compound; system; functional; remark; result
bare Ru(0001) surface; "tetrakis(dimethylamido)hafnium adsorbed on a full inhibitor layer of diethyl sulfide (bound by Et2S → C2H5S* + C2H5*; 2.5 per nm²), 1.57 nm² slab cell, gas phase at 10 Pa"; transition-state theory on r2SCAN+rVV10; "not checked against measurements; with estimated vibrations"; log10 of the equilibrium fractional coverage by the intact molecule, ignoring reactions (250 °C) -7.5
bare Mo(110); "H2 adsorbed on a full inhibitor layer of hexafluoroacetylacetone (enol) (bound by Hhfac → C5HO2F6* + ½ H2; 2.6 per nm²), 1.54 nm² cell, gas at 10 Pa"; transition-state theory on optB88-vdW//r2SCAN+rVV10; r2SCAN+rVV10 missed its lab check on layers' densities and losses; log10 of the equilibrium fractional coverage by the intact molecule, ignoring reactions (250 °C) -7.8
SiOCH model surface of methylated a-SiO2 (2.8 Si-CH3/nm², 1.4 OH/nm²); imidazole adsorbed, 1.45 nm² slab cell, gas phase at 10 Pa; transition-state theory on HSE06-D3(BJ)//r2SCAN+rVV10; "not checked against measurements; one patch of a glass that a learned potential made; the slab may have a lower form"; log10 of the equilibrium fractional coverage by the intact molecule, ignoring reactions (250 °C) -3.1
bare TiN(100); "(1-ethyl-1,4-cyclohexadiene)(ethylbenzene)ruthenium adsorbed on a full inhibitor layer of pyridine (bound by pyridine → C5H4N* + ½ H2; 4.5 per nm²), less one molecule per cell,, 1.78 nm² cell, gas at 10 Pa"; transition-state theory on rev-vdW-DF2//r2SCAN+rVV10; "not checked against measurements; its electronic state is in doubt; with estimated vibrations"; log10 of the equilibrium fractional coverage by the intact molecule, ignoring reactions (250 °C) -10.8
amorphous Ta2O5 with 4.7 OH per 100 Å² of surface; "HfCl4 adsorbed on a full inhibitor layer of acetic acid (bound by AcOH + OH* → C2H3O2* + H2O; 3.9 per nm²), less one molecule per cell,, 1.27 nm² slab cell, gas phase at 10 Pa"; transition-state theory on r2SCAN+rVV10; "not checked against measurements; one patch of a glass that a learned potential made; the slab has a lower form; with estimated vibrations"; log10 of the equilibrium fractional coverage by the intact molecule, ignoring reactions (250 °C) 0.0
a-Si3N4 with an areal density of 4.3 per nm² for NH2 and 4.3 per nm² for NH; "tetrakis(ethylmethylamido)hafnium adsorbed on a full inhibitor layer of butanal (bound by butanal → C4H8O*; 0.9 per nm²), 1.16 nm² slab cell, gas phase at 10 Pa"; transition-state theory on optB88-vdW//r2SCAN+rVV10; "not checked against measurements; crowded by its periodic images; one patch of a glass that a learned potential made; the slab has a lower form; with estimated vibrations"; log10 of the equilibrium fractional coverage by the intact molecule, ignoring reactions (250 °C) -1.3
adsorbate-free amorphous HfO2; "MoO2Cl2 adsorbed on a full inhibitor layer of (dimethylamino)trimethylsilane (bound by SiMe3(NMe2) → SiC3H9* + C2H6N*; 0.8 per nm²), 1.19 nm² slab cell, gas phase at 10 Pa"; transition-state theory on optB88-vdW//r2SCAN+rVV10; "not checked against measurements; one patch of a glass that a learned potential made; with estimated vibrations"; log10 of the equilibrium fractional coverage by the intact molecule, ignoring reactions (400 °C) -2.8
bare Cu(111) surface; p-toluidine adsorbed, 0.88 nm² slab cell, gas phase at 10 Pa; transition-state theory on r2SCAN+rVV10; -; log10 of the equilibrium fractional coverage by the intact molecule, ignoring reactions (250 °C) -1.7
bare W(110); "(cyclopentadienyl)trimethoxohafnium adsorbed on a full inhibitor layer of aniline (bound by aniline → C6H6N* + ½ H2; 2.0 per nm²), 1.48 nm² cell, gas at 10 Pa"; transition-state theory on r2SCAN+rVV10; "not checked against measurements; with estimated vibrations"; log10 of the equilibrium fractional coverage by the intact molecule, ignoring reactions (250 °C) -4.5
amorphous Al2O3 with 7.2 OH per 100 Å² of surface; "MoO2Cl2 adsorbed on a full inhibitor layer of tris(dimethylamino)(methyl)silane (bound by SiMe(NMe2)3 + H* → SiC5H15N2* + C2H7N; 1.8 per nm²), less one molecule per cell,, 1.11 nm² slab cell, gas phase at 10 Pa"; transition-state theory on r2SCAN+rVV10; "not checked against measurements; one patch of a glass that a learned potential made; the slab has a lower form; with estimated vibrations"; log10 of the equilibrium fractional coverage by the intact molecule, ignoring reactions (400 °C) -2.5